{"compound": "Sc2SbTe", "space_group": "P63/mmc", "system": "(10-11) surface, ending in Sc over Sb and, on the other side, ending in Te over Sc and Sb", "method": "r²SCAN+rVV10", "γ_avg [J/m^2]": 0.99, "isotropic part of the mean tensile surface stress [N/m]": 0.6}
{"compound": "HfMn₂", "space_group": "P6₃/mmc, No. 194", "system": "(0001) surface, outermost layer Hf, subsurface Mn and, on the other side, outermost layer 3 Mn, subsurface Hf", "method": "DFT (r2SCAN)", "γ_avg [J/m^2]": 2.40, "isotropic part of the mean tensile surface stress [N/m]": 0.8}
{"compound": "Ca₃Ga₄Ge₂", "space_group": "C2/m, No. 12", "system": "(100) surface, outermost layer Ga, subsurface Ga and, on the other side, outermost layer Ca, subsurface Ge", "method": "DFT (r2SCAN)", "γ_avg [J/m^2]": 0.96, "isotropic part of the mean tensile surface stress [N/m]": 0.1}
{"compound": "Cs₃NpO₂Cl₄", "space_group": "C2/c, No. 15", "system": "(001) surface, outermost layer a half layer of Cs, subsurface CsOCl", "method": "r²SCAN+rVV10", "γ_avg [J/m^2]": 0.28, "energy of occupied surface states above the valence band maximum [eV]": 0.22, "isotropic part of the mean tensile surface stress [N/m]": 0.1}